Computed values

crystal  symmetry  system  theory  workfunction [eV]
orthorhombic Hf2NbAl (010) surface  Cmcm  -  DFT-r2SCAN  4.56
ErWB4  Pbam  (010) surface  DFT-r2SCAN  4.49
trigonal BaPr2Se3 (10-12) surface  P-3m1  -  r2SCAN+rVV10  2.23
tetragonal TiNiPd2 (212) surface  P4/mmm  treated as non-magnetic  DFT-r2SCAN  4.44
tetragonal Co4Pt (121) surface  I4/m  -  DFT-r2SCAN  5.01
perovskite MnVO3 (140) surface  -  -  DFT-r2SCAN  4.65
monoclinic Sc3S4 (201) surface  C2/m  -  DFT-r2SCAN  4.01
Fe2Rh  I4/mmm  (103) surface  DFT-r2SCAN  4.70
tetragonal SrAg2Si2 (112) surface  I4/mmm  -  DFT-r2SCAN  3.92
trigonal Hf2O (0001) surface  P-3m1  -  DFT-PBEsol  4.16
NiGa2  Fm-3m  (111) surface, no spin  DFT-PBEsol  4.32
hexagonal Mn3Pt (30-31) surface  P6_3/mmc  -  DFT-r2SCAN  4.31
orthorhombic LiUCo2B8 (110) surface  Pmc2_1  -  DFT-r2SCAN  3.85
cubic WIrGa (210) surface  F-43m  -  DFT-r2SCAN  4.55
hexagonal KAu5 (21-30) surface  P6/mmm  -  DFT-r2SCAN  3.86
rhombohedral Ta6Zn7 (01-18) surface  R-3m  -  DFT-r2SCAN  4.36